| compound | system | method | remark | Arrhenius Ea of the reaction from the adsorbed state at 250 °C [eV] | lg(k/s⁻¹) for the reaction starting from the adsorbed state, 250 °C | log10 of the rate constant of the reverse reaction in s⁻¹ at 250 °C | log10 of the probability of reaction per gas-surface collision at 250 °C |
|---|---|---|---|---|---|---|---|
| amorphous SiO₂ with 4.1×10¹⁴ OH/cm² | reaction O-H* + CoCp2 → O-Co(C5H5)* + CpH (CoCp2 = bis(cyclopentadienyl)cobalt) at a full inhibitor layer of acetic acid (bound by AcOH + OH* → C2H3O2* + H2O; 3.4 per nm²), less one molecule per cell,, 10 Pa gas pressure, 1.45 nm² cell | transition-state theory on optB88-vdW//r2SCAN+rVV10 | not checked against measurements; one patch of a glass that a learned potential made; the slab has a lower form; with estimated vibrations | 1.43 | -2.5 | 4.6 | -11.7 |
| β-phase Si₃N₄(0001) covered by 6.0 OH and 6.0 NH per nm² | reaction O-H* + HfCl4 → O-HfCl3* + HCl at a full inhibitor layer of bis(dimethylamino)dimethylsilane (bound by SiMe2(NMe2)2 + H* → SiC4H12N* + C2H7N; 2.0 per nm²), 10 Pa gas pressure, 1.50 nm² cell | transition-state theory on ωB97M-V//r2SCAN+rVV10 | not checked against measurements; the slab has a lower form; with estimated vibrations | 1.35 | 0.1 | 10.1 | -8.8 |